Crystal & Symmetry & Theory & D(E) averaged from about 0.2 eV below to about 0.2 eV above E_F [states/eV per atom] \\
\hline
Au7Cu & Cmmm & r2SCAN-L & 0.259 \\